DFT results

With HSE06, we obtain for the Ti2PtNi2(100) surface [P4/mbm, No. 127] (13.4 Å thick layer) an average DOS within approximately ±0.2 eV of the Fermi level of 0.376 states/eV per atom.
Calculations on the (11-20) surface of Mn2FeCo [R3m] (4.9 Å film) with r2SCAN yield an average DOS within approximately ±0.2 eV of the Fermi level of 0.621 states/eV per atom, a spin polarisation in the vicinity of the Fermi level of -43.12 % and a maximum site-projected spin moment of 4.165 μ_B.
Calculations on the MgLaPdSi2(100) surface [I-4m2, No. 119] (12.5 Å thick layer) with LDA (remark: doubtful) yield an average DOS within approximately ±0.2 eV of the Fermi level of 0.366 states/eV per atom.
With r2SCAN, we obtain for the Mn3N(11-20) surface [P-6m2, No. 187] (6.4 Å thick layer) (remark: doubtful) an average DOS within approximately ±0.2 eV of the Fermi level of 0.541 states/eV per atom, a spin polarisation in the vicinity of the Fermi level of 33.20 % and a maximum site-projected spin moment of 4.052 μ_B.
Calculations on the CsCl-type OsAl(110) surface (6.4 Å thick layer) with HSEsol yield an average DOS within approximately ±0.2 eV of the Fermi level of 0.644 states/eV per atom.
Calculations on a (010) film of ScTiGe4 (thickness ≈ 9 Å, indices referred to the ordered cell, Y substituted for the outermost Sc) with PBEsol yield an average DOS within approximately ±0.2 eV of the Fermi level of 0.600 states/eV per atom, a spin polarisation in the vicinity of the Fermi level of -5.11 % and a maximum site-projected spin moment of 0.154 μ_B.
Calculations on a (10-11) film of Fe3SnGe (about 8 Å thick (on the ordered crystal's own axes), with Co for the outermost Fe) with BLYP yield an average DOS within approximately ±0.2 eV of the Fermi level of 0.716 states/eV per atom, a spin polarisation in the vicinity of the Fermi level of -5.74 % and a maximum site-projected spin moment of 2.065 μ_B.
With PBEsol, we obtain for Cu3Al [P63/mmc] an average DOS within approximately ±0.2 eV of the Fermi level of 0.309 states/eV per atom.
With PBEsol, we obtain for the (110) surface of Y4NbN5 [I4] (15.8 Å film) an average DOS within approximately ±0.2 eV of the Fermi level of 0.353 states/eV per atom.
Calculations on Zr2Rh2Ag [P4/mbm] with WC (remark: doubtful) yield an average DOS within approximately ±0.2 eV of the Fermi level of 0.807 states/eV per atom.
Calculations on the AgCd(110) surface [Pm-3m, No. 221] (11.7 Å thick layer) with PBEsol (remark: doubtful) yield an average DOS within approximately ±0.2 eV of the Fermi level of 0.370 states/eV per atom.
With HSE06, we obtain for the MoCo3Al2(101) surface [P4/mmm, No. 123] (5.2 Å thick layer) an average DOS within approximately ±0.2 eV of the Fermi level of 0.293 states/eV per atom.